θ-TaN(0001), with a full layer of NH in the places of the next N, Mo(CO)6 adsorbed, 0.89 nm² cell by r2SCAN+rVV10 => shortest O–H distance between the molecule and the surface (O in the molecule, H in the surface) 2.45 Å, net charge of the adsorbed molecule by Bader charge analysis -0.06 e
non-crystalline HfO2 with 6.7 surface OH groups per square nanometer, Hf(NO3)4 adsorbed on a full inhibitor layer of (dimethylamino)trimethylsilane (bound by SiMe3(NMe2) + H* → SiC3H9* + C2H7N; 2.5 per nm²), 1.19 nm² cell by r2SCAN+rVV10 (remark: it binds more strongly between the inhibitors; one patch of a glass that a learned potential made) => shortest O–H distance between the molecule and the surface (O in the molecule, H in the surface) 2.37 Å, height of the precursor Hf atom above the topmost heavy atom of the undisturbed layer 0.9 Å, net charge of the adsorbed molecule by Bader charge analysis -0.05 e
amorphous Al2O3 with 7.2 OH per nm², MoO2Cl2 adsorbed on a full inhibitor layer of trimethoxy(phenyl)silane (bound by SiPh(OMe)3 + H* → SiC8H11O2* + CH4O; 1.8 per nm²), 1.11 nm² cell by r2SCAN+rVV10 (remark: one patch of a glass that a learned potential made; the slab has a lower form) => shortest O–H distance between the molecule and the surface (O in the molecule, H in the surface) 1.73 Å, shortest Mo–O distance between the molecule and the surface (Mo in the molecule, O in the surface) 2.22 Å, height of the precursor Mo atom above the topmost heavy atom of the undisturbed layer -2.4 Å, net charge of the adsorbed molecule by Bader charge analysis -0.11 e
non-crystalline SiO2 with 4.1 surface OH groups per square nanometer, bis(1-dimethylamino-2-propoxo)copper adsorbed, 1.45 nm² cell by r2SCAN+rVV10 (remark: one patch of a glass that a learned potential made; the slab has a lower form) => shortest O–H distance between the molecule and the surface (O in the molecule, H in the surface) 1.37 Å, net charge of the adsorbed molecule by Bader charge analysis 0.20 e